Calculated properties

Ba2As [No. 139], -1.5% (100) biaxial strain by MACE-MPA-0 (machine-learned potential) -> lowest ω_opt(Γ) (< 0 if imaginary) 29.81 1/cm
Lu2O3 [No. 62] by B3LYP+SOC -> computed band gap E_g 4.8 eV [observed: Lu2O3 (cubic, Ia-3): band gap 5.8 eV]
Ca3MgCuAg [No. 139] by BEEF-vdW -> ΔE_f -0.2 eV atom⁻¹
CuAgP [No. 216] by r2SCAN-L -> cell volume per atom 16 Å3/atom
NaHf2N3 [No. 164], +1% (0001) biaxial strain, out-of-plane dimension fixed by HSE06 hybrid DFT -> average nearest-neighbor distance 2.239 Å, minimum distance from Na to its nearest neighbors 2.606 Å, maximum distance from Na to its first-shell neighbors 2.606 Å
Sc2ZnGeO6 [No. 148] by HSE06 hybrid DFT (remark: doubtful) -> hole effective mass (harmonic mean over directions) 3.241 mₑ
VWSe2Te2 [No. 156] by DFT (PBEsol) -> DOS near E_F (about ±0.2 eV) 0.252 states/eV per atom, near-E_F spin polarization -29.01 %, largest local magnetic moment (spin contribution) 1.066 μ_B
Al2B3N4Sb [Imm2] by r2SCAN meta-GGA -> cell volume per atom 11 Å3/atom
RbInO2 [R3m] by DFT (PBEsol) -> arithmetic mean of the Voigt and Reuss shear moduli 41.74 GPa, VRH-averaged elastic modulus E 108.8 GPa, elastic stiffness coefficient c11 176.2 GPa, elastic stiffness coefficient c12 70.55 GPa, elastic stiffness coefficient c13 37.91 GPa
Cu3As2O8 [No. 2] by HSE06 hybrid DFT (remark: not the ground state) -> ΔE_f -1.1 eV atom⁻¹ [observed: Cu3As2O8 (P21/c): formation enthalpy -1522.6 kJ/mol, or -1.2139 eV/atom (298 K)]
Pb5SnS5Te [No. 156] by optB88-vdW -> cell volume per atom 30 Å3/atom
AuGeBi [No. 156] by DFT-LDA -> DOS near E_F (about ±0.2 eV) 0.465 states/eV per atom, average band velocity magnitude at E_F 10.53 10⁵ m/s